r2SCAN run on ZrNb2WN4 [P3m1, No. 156], Hf_Nb center (site 1 of 2), substituted fraction x = 1/8 finished: substitution energy = -1.05 eV